compound; symmetry; system; functional; bulk elastic modulus [GPa]
TaPt3; Pmmn; with the lattice vectors of TaAu3; hybrid DFT (HSE06); 149
K2Cu2CrTe4; C2/m; -; PET-OMat-S (machine-learned potential); 28
In2Ga2PSb3; P3m1; with the lattice vectors of In2Ga2AsSb3; PET-OMat-S (machine-learned potential); 37
RuCoNi2Al6; P3m1; -; SevenNet-0 (machine-learned potential); 137
NaAg3HfS4; P-43m; -; DFT (PBEsol); 39
ErZrCo2; P4/mmm; -; MACE-MPA-0 (machine-learned potential); 108
HfZrFe4; P-3m1; on the lattice of HfTiFe4; MACE-MPA-0 (machine-learned potential); 188
Cu2SnSb; P-6m2; -; PET-OMat-S (machine-learned potential); 74
TeAsCl; P3m1; -; r2SCAN+D3(BJ); 32
Ru2Co5; R-3m; -; SevenNet-0 (machine-learned potential); 281
Sc2FeSn4Ge2; I4/mmm; -; DFT (r2SCAN); 81
PdCoNi2B4; Pm; -; PET-OMat-S (machine-learned potential); 250
SrCuGe; P6_3/mmc; -; hybrid DFT (HSE06); 53
InBiS2; R-3m; -; MACE-MPA-0 (machine-learned potential); 73
Mg2InAl2; P2/m; -; PET-MAD-S 1.6 (machine-learned potential); 49
CaPt3B; P4mm; -; hybrid DFT (HSE06); 169